- GaN (space group P6_3mc) doped with 9.2×10²⁰ cm⁻³ of Mg replacing 2.08% of the Ga atoms, neutral dopants in a periodic supercell, undoped r2SCAN lattice parameters, without SOC: LAK on r2SCAN geometries (remark: not checked against measurements) Fermi level position below the valence band maximum 0.120 eV, CBM position above EF 2.849 eV
- InP (space group F-43m) doped with Mg to 1.2×10²¹ cm⁻³ (6.25% substitution of In), ordered doping with neutral centers, lattice parameters constrained to undoped r2SCAN+rVV10 values, excluding spin-orbit coupling: HSE06 on r2SCAN geometries (remark: not checked against measurements) εv − εF for the undoped host with a jellium background at matched hole concentration 0.289 eV
- 2H-stacked WS2 (P63/mmc) in which arsenic substitutes for 1.56% of the sulfur atoms (impurity density 5.7×10²⁰ cm⁻³), neutral dopants periodically arranged in the layered bulk, cell fixed to the undoped r2SCAN+rVV10 one, spin-orbit interaction omitted: HSE06 on r2SCAN+rVV10 geometries (remark: not checked against measurements) εv − εF for the undoped host with a jellium background at matched hole concentration 0.395 eV
- GaAs (space group F-43m) doped with 6.9×10²⁰ cm⁻³ Zn occupying 3.12% of the Ga sublattice, neutral dopants in a periodic supercell, undoped r2SCAN lattice parameters, without SOC: LAK on r2SCAN geometries (remark: not checked against measurements) Fermi level position below the VBM in a rigid-band model of the undoped host with the same number of holes 0.222 eV, electronic density of states at EF from the undoped band structure, held rigid with the same number of valence band holes 4.9e+21 per eV per cm³
- SiGe (F-43m) with In on 1.56% of the Ge sites (3.7×10²⁰ cm⁻³), ordered alloy, periodic array of neutral dopants, at the undoped r2SCAN lattice, no spin-orbit coupling: LAK on r2SCAN geometries (remark: not checked against measurements) Fermi level position below the valence band maximum 0.176 eV, CBM position above EF 1.199 eV
- Si3Ge (P-4m2) with B on 12.5% of the Ge sites (1.5×10²¹ cm⁻³), ordered alloy, periodic array of neutral dopants, at the undoped r2SCAN lattice, no spin-orbit coupling: DFT (r2SCAN) (remark: not checked against measurements) Fermi level position below the VBM in a rigid-band model of the undoped host with the same number of holes 0.430 eV, electronic density of states at EF from the undoped band structure, held rigid with the same number of valence band holes 5.9e+21 per eV per cm³
- heavily Al-doped Si3Ge (P-4m2) with 6.25% substitution on the Ge sublattice (7.5×10²⁰ cm⁻³), neutral dopants arranged periodically in an ordered alloy, fixed undoped r2SCAN cell, without spin-orbit interaction: HSE06 on r2SCAN geometries (remark: not checked against measurements) Fermi level position below the VBM in a rigid-band model of the undoped host with the same number of holes 0.277 eV, electronic density of states at EF from the undoped band structure, held rigid with the same number of valence band holes 4.4e+21 per eV per cm³
- GaAs (space group F-43m) doped with 6.9×10²⁰ cm⁻³ Mg occupying 3.12% of the Ga sublattice, neutral dopants in a periodic supercell, undoped r2SCAN lattice parameters, without SOC: TASK on r2SCAN geometries (remark: not checked against measurements) Fermi level position below the VBM in a rigid-band model of the undoped host with the same number of holes 0.236 eV, electronic density of states at EF from the undoped band structure, held rigid with the same number of valence band holes 4.6e+21 per eV per cm³
- InP (F-43m) with Be on 1.56% of the In sites (3.1×10²⁰ cm⁻³), periodic array of neutral dopants, at the undoped r2SCAN+rVV10 lattice, no spin-orbit coupling: DFT (r2SCAN) (remark: not checked against measurements) εv − εF for the undoped host with a jellium background at matched hole concentration 0.112 eV
- substitutional Ge_(1−x)B_x (Fd-3m, x = 3.12%, [B] = 1.4×10²¹ cm⁻³), neutral dopants arranged periodically, fixed undoped r2SCAN cell, without spin-orbit interaction, Ec evaluated at L: LAK on r2SCAN geometries (remark: not checked against measurements) εv − εF for the undoped host with a jellium background at matched hole concentration 0.484 eV
- 2H-WSe2 (P63/mmc) doped on the W site to Nb/(Nb + W) = 12.5% (2.0×10²¹ cm⁻³), neutral dopants periodically arranged in the layered bulk, cell fixed to the undoped r2SCAN+rVV10 one, spin-orbit interaction omitted: r2SCAN on r2SCAN+rVV10 geometries (remark: not checked against measurements; the sampled k-points may miss some valleys) εv − εF for the undoped host with a jellium background at matched hole concentration 0.461 eV
- 2H-stacked WSe2 (P63/mmc) in which phosphorus substitutes for 1.56% of the selenium atoms (impurity density 5.0×10²⁰ cm⁻³), neutral dopants periodically arranged in the layered bulk, cell fixed to the undoped r2SCAN+rVV10 one, spin-orbit interaction omitted: TASK on r2SCAN+rVV10 geometries (remark: not checked against measurements; the sampled k-points may miss some valleys) εv − εF for the undoped host with a jellium background at matched hole concentration 0.265 eV